a-InGaZnO4, O atom (bonded to 2 In, 1 Ga and 1 Zn; 2.53 Å from the defect) at an O vacancy (charge 0; the missing O was bonded to 3 In and 1 Zn; nearest metals Zn at 1.6 Å, In at 1.6 Å, In at 2.3 Å, In at 2.5 Å and Ga at 3.6 Å) | r2SCAN meta-GGA (remark: not checked against measurements; a learned potential made the glass; with the core hole its sign may differ) | ΔE_B(O 1s, initial state) with respect to the pristine-film O average: 0.45 eV | defect-induced initial-state shift in the O 1s binding energy of the same atom: 0.16 eV